As4 Ca2 Ce1 Th1 (P2/m)
functional: r2SCAN+rVV10
Pugh's ductility index (B/G): 1.62
longitudinal sound velocity vL: 4.56 km/s
transverse speed of sound: 2.66 km/s
Debye velocity: 2.95 km/s
Debye temperature TD: 293 K
κph,min: 0.61 W m-1 K-1

Mo5 V6 W1 (Immm)
functional: r2SCAN meta-GGA
remark: metallic, and in good metals electrons carry most of the heat
Pugh's ductility index (B/G): 3.68
longitudinal sound velocity vL: 5.91 km/s
transverse speed of sound: 2.64 km/s
Debye velocity: 2.98 km/s
Debye temperature TD: 365 K
κph,min: 1.1 W m-1 K-1